DFT results

Calculations on the W/W via interface, bcc (110) on both sides, with 7 B atoms/nm² at the interface (sequence from the lowest layer up, close-packed atomic rows parallel to each other) with r2SCAN (remark: an idealized interface) yield an areal Bader charge density of the B of -5.5 e/nm².